1. Ce5Si3 [I4/mcm], Ga substituting for Si (10-fold site), 1 in 12: r2SCAN meta-GGA total magnetization of the cell 23 Bohr magnetons, highest spin magnetic moment among all atomic sites 1.039 Bohr magnetons
2. trigonal Ag1 Ga4 Zn7 [P-3m1, no. 164], Mg_Ag, 1 of 4 replaced: SevenNet-l3i5 (machine-learned potential) ΔE_sub -0.22 eV
3. orthorhombic ordered Zn0.75Cd0.25S0.25Se0.25Te0.5 [Amm2, no. 38]: DFT (PBEsol) average distance between Zn and its 4 nearest neighbours 2.530 Å
4. tetragonal Cu1 Ga1 Y2 [P4/mmm, no. 123], (110) surface, 12.1 Å thick layer: DFT-LDA calculated band gap 0.00 eV